{"formula": "SnSi4C5", "sg": "P3m1", "xc": "r²SCAN", "formation energy [eV/atom]": 0.0}
{"formula": "cubic CoAl3", "sg": "Pm-3m, No. 221", "case": "+1.5% uniaxial strain along [111]", "xc": "CHGNet 0.3.0 (machine-learned potential)", "energy relative to the unstrained cell [meV/atom]": 0.955, "uniaxial stress, positive in tension [GPa]": 1.534}
{"formula": "low cristobalite (SiO2)", "case": "+2% biaxial strain in the (100) plane", "xc": "GGA-PBEsol", "lattice constant c [Å]": 7.178, "density [g/cm³]": 2.135, "mean distance to the nearest neighbour [Å]": 1.619, "shortest distance from O to its first shell of neighbours [Å]": 1.618, "longest distance from O to its first shell of neighbours [Å]": 1.620, "strain normal to the (100) plane [%]": 0.245, "experiment": "unstrained SiO2 (cristobalite, P41212): density = 2.26 g/cm³ (X-ray density, phase in fly ash sintered at 1200 C, X-ray diffraction); unstrained SiO2 (tetragonal, P43212): a = 4.971, c = 6.918 Å"}
{"formula": "monoclinic HfWN", "sg": "Cm, No. 8", "case": "+1.12% shear strain between [100] and [001]", "xc": "GGA-PBE", "mean distance to the nearest neighbour [Å]": 2.131, "shortest distance from W to its first shell of neighbours [Å]": 2.095, "longest distance from W to its first shell of neighbours [Å]": 2.205}
{"formula": "tetragonal TaVSe5", "sg": "I4mm, No. 107", "xc": "GGA-PBE", "density of states within about 0.2 eV of the Fermi level [states/eV per atom]": 0.665}
{"formula": "trigonal ordered InSe0.25S0.75", "sg": "P-3m1, No. 164", "case": "+1% biaxial strain in the (0001) plane", "xc": "PBE+D3(BJ)", "hole mass (harmonic mean over directions) [m_e]": 0.182, "energy relative to the unstrained cell [meV/atom]": 1.355, "mean in-plane stress, positive in tension [GPa]": 0.817}
{"formula": "orthorhombic TiNiSi", "sg": "Pnma", "xc": "DFT-LDA", "density of states within about 0.4 eV of the Fermi level [states/eV per atom]": 0.567}
{"formula": "GeSnS2Se2", "case": "nanosheet, +2.4% biaxial strain in its plane", "xc": "r²SCAN", "remark": "without LO-TO splitting", "highest zone-center phonon frequency [cm-1]": 334}